First-principles data

We ran r2SCAN+U on monoclinic TaTiO4 in P21/c, No. 14 and found that its modulus of elasticity in shear is 106 GPa, its modulus of elasticity in tension is 275 GPa, its Poisson's ratio ν is 0.30, its crystallographic density D_x is 7.09 g cm⁻³, its bulk modulus under hydrostatic loading is 225 GPa and its A_U is 1.3.
When SrPtUO6 in P-31c is calculated with r2SCAN meta-GGA, the m_e* in the ab plane is 36 m₀.
We ran r2SCAN shifted to the HSE06 gap on cubic U3BaRb4O12 in Im-3m, No. 229 and found that its photon energy hν at the 10 per micron onset of direct absorption is 4.21 eV, its direct contribution to the absorption coefficient at 589 nm is 0.00 per μm and its η_max of an ideal 0.5 μm thick solar cell (direct transitions only) is 0.0 %.
We ran r2SCAN meta-GGA on Ag3NSeO3 in R3c and found that its E_g (r2SCAN, no SOC) is 0.94 eV.
When trigonal PtTiMg in P-3m1, No. 164 is calculated with r2SCAN meta-GGA, the 400–700 nm absorption cross section per volume of a sphere in water in the small-particle limit is 20 μm²/μm³ and the 700–1350 nm absorption cross section per volume of a sphere in water in the small-particle limit is 5.1 μm²/μm³.
We ran r2SCAN meta-GGA on cubic AuPdMgSc in F-43m, No. 216 and found that its Sc 3d electron count per atom (filled states) is 1.9, its occupied Sc 3d band centre relative to E_F is -2.45 eV, its Pd 4d electron count per atom (filled states) is 9.5, its occupied Pd 4d band centre relative to E_F is -3.18 eV, its Au 5d electron count per atom (filled states) is 9.7 and its occupied Au 5d band centre relative to E_F is -5.31 eV.
When monoclinic Rh2Ba6PBr3 in C2/m, No. 12 is calculated with r2SCAN+rVV10 shifted to the HSE06 gap, the static index of refraction (electronic only) is 2.88, the optical dielectric constant is 8.29, the real part of the complex refractive index at 589 nm is 3.29, the zero-frequency electronic birefringence Δn(0) is 0.155, the optical anisotropy Δn (589 nm) is 0.081 and the photon energy hν at the 1 per micron onset of direct absorption is 1.48 eV.
When hexagonal neodymium hydroxide is calculated with r2SCAN meta-GGA, the EFG tensor eigenvalue V_zz for O is 13.0 ×10²¹ V/m², the O-site field-gradient asymmetry parameter is 0.05, the O NQCC (absolute value) is 8.06 MHz, the highest ν_NQR(O) is 2.42 MHz, the EFG tensor eigenvalue V_zz for H is 4.56 ×10²¹ V/m² and the H-site field-gradient asymmetry parameter is 0.01.
When monoclinic ErKRb2Cl6 in P21/c, No. 14 is calculated with r2SCAN+rVV10 shifted to the HSE06 gap (remark: 4f levels left out), the photon energy hν at the 1 per micron onset of direct absorption is 6.99 eV, the calculated absorption onset energy minus bandgap is 0.08 eV, the photon energy hν at the 10 per micron onset of direct absorption is 7.09 eV, the direct contribution to the absorption coefficient at 589 nm is 0.00 per μm and the η_max of an ideal 0.5 μm thick solar cell (direct transitions only) is 0.0 %.
When SrPt2SnSi in P4/nmm is calculated with r2SCAN meta-GGA, the Fermi-level density of states g(E_F) in the presence of SOC is 0.42 per eV per atom.
When monoclinic VGd4O4Se4 in C2/m, No. 12 is calculated with HSE06 hybrid DFT, the calculated band-gap energy is 1.8 eV.
When orthorhombic Al4IrLa in Cmcm, No. 63 is calculated with r2SCAN meta-GGA, the optical dielectric constant (real part, 633 nm) is -5.2 and the imaginary permittivity ε″ at 633 nm is 18.